When antifluorite Li2Se [Fm-3m] is calculated with HSE06@PBE, the computed energy gap is 3.81 eV.